Simulation summary

We ran SevenNet-0 (machine-learned potential) on HfV3Co4Si4 (Pm) and found that its Hill shear modulus is 54.65 GPa, its VRH-averaged elastic modulus E is 150.2 GPa, its max. Γ phonon freq. (computed cell) is 418.8 1/cm, its mixing enthalpy with respect to Pnma HfCoSi and Pnma VCoSi is 3.401 meV/atom, its Poisson's ratio (Voigt–Reuss–Hill average) is 0.374 and its longitudinal sound velocity v_l (polycrystalline) is 6.060 km s⁻¹.

When orthorhombic Ge2HfO8Sn (Cmmm) is calculated with SevenNet-0 (machine-learned potential), the Hill shear modulus is 104.3 GPa, the VRH-averaged elastic modulus E is 266.4 GPa, the Poisson's ratio (Voigt–Reuss–Hill average) is 0.277, the longitudinal sound velocity v_l (polycrystalline) is 6.919 km s⁻¹, the shear sound speed (polycrystalline) is 3.840 km s⁻¹ and the elastic-constant Debye temperature T_D is 569.8 K.